Calculated properties

Dissolved Ca in Ir (space group Fm-3m) was studied in PBEsol on r²SCAN geometries (remark: the same calculation in r2SCAN missed its lab check on differences between solutes), where its equilibrium activation enthalpy of vacancy-assisted diffusion, with its most stable site as the zero of energy equals 4.17 eV.

La solute in Hf (space group P63/mmc) was studied in optB86b-vdW on r²SCAN geometries (remark: the same calculation in r2SCAN missed its lab check on differences between solutes), where its equilibrium activation enthalpy of vacancy-assisted diffusion, with its most stable site as the zero of energy equals 2.95 eV.

Within RPBE on r²SCAN geometries, Bi solute in Au (space group Fm-3m) (remark: the same calculation in r2SCAN missed its lab check on differences between solutes) is found to have an equilibrium activation enthalpy of vacancy-assisted diffusion, with its most stable site as the zero of energy of 0.54 eV.

Hf solute in Al (space group Fm-3m) was studied in optB86b-vdW on r²SCAN geometries (remark: the same calculation in r2SCAN missed its lab check on differences between solutes), where its equilibrium activation enthalpy of vacancy-assisted diffusion, with its most stable site as the zero of energy equals 1.81 eV.

Y solute in Ru (space group P63/mmc) was studied in RPBE on r²SCAN geometries (remark: the same calculation in r2SCAN missed its lab check on differences between solutes), where its equilibrium activation enthalpy of vacancy-assisted diffusion, with its most stable site as the zero of energy equals 3.93 eV.